Simulation summary

## InCd2NaTe4 [I-42m]
r²SCAN+rVV10 results
modulus of elasticity in shear: 9 GPa
modulus of elasticity in tension: 24 GPa

## Ga2Pd3Mg [P-3m1]
r2SCAN results
modulus of elasticity in shear: 36 GPa
modulus of elasticity in tension: 98 GPa

## Cu4ZrTe4 [P-43m]
r2SCAN results
modulus of elasticity in shear: 27 GPa
modulus of elasticity in tension: 69 GPa

## Sc7Cu2Te2 [Imm2]
r²SCAN+rVV10 results
modulus of elasticity in shear: 41 GPa
modulus of elasticity in tension: 104 GPa